DFT results

According to G0W0 with the Bethe-Salpeter equation (from r2SCAN), Ti2Sn3O10 (P-421m, tetragonal) has a computed Eg^opt (G0W0+BSE) of 3.19 eV, a lowest zero-momentum exciton energy EX (G0W0/BSE) of 3.19 eV and a computed exciton binding energy included in the optical gap of 0.30 eV.